First-principles data

r2SCAN gives triclinic Bi₄Fe₂Mn₂O₁₁ in P1, triclinic a density of 7.95 g/cm³ and a cohesive energy of 4.44 eV/atom.
r2SCAN gives trigonal N₂SrZn₂ in P3̄m1, trigonal a density of 6.10 g/cm³, an energy above competing phases of -5 meV/atom and a cohesive energy of 3.29 eV/atom.
r2SCAN gives pyrochlore O₇Sm₂Ti₂ a density of 6.31 g/cm³ and an energy above competing phases of 27 meV/atom.
PBE gives tetragonal BeOsSi in I4mm, tetragonal a density of 10.97 g/cm³, an energy above competing phases of -109 meV/atom and a cohesive energy of 6.05 eV/atom.
r2SCAN+rVV10 predicts that monoclinic Ba₅Br₆Sn in C2/m, monoclinic has a density of 3.92 g/cm³, an energy above competing phases of 94 meV/atom and a cohesive energy of 3.98 eV/atom.
r2SCAN gives tetragonal FeLiNi₂Sb₂ in I4̄2d, tetragonal a density of 7.13 g/cm³, an energy above competing phases of 38 meV/atom, a cohesive energy of 3.72 eV/atom and a states at Fermi level of 0.37 per eV per atom.
PBEsol gives tetragonal Mn₂NiSi₃Y₂ in P4/nmm, tetragonal a density of 5.61 g/cm³ and a states at Fermi level of 0.71 per eV per atom.
r2SCAN predicts that cubic Cl₃PbRb in Im3̄, cubic has a density of 3.83 g/cm³ and a cohesive energy of 3.22 eV/atom.
r2SCAN gives Li6SiS4I2 in P1 a density of 2.59 g/cm³ and a cohesive energy of 3.52 eV/atom.
r2SCAN gives YPt2Al2 in P4/nmm a density of 9.74 g/cm³, a cohesive energy of 5.74 eV/atom and a states at Fermi level of 0.57 per eV per atom.
r2SCAN gives tetragonal AuPt in P4/mmm, tetragonal a density of 19.85 g/cm³, a cohesive energy of 4.53 eV/atom and a states at Fermi level of 0.71 per eV per atom.
r2SCAN+U predicts that monoclinic Li₂NiO₄Tc in P2/m, monoclinic has a density of 5.28 g/cm³ and an energy above competing phases of 33 meV/atom.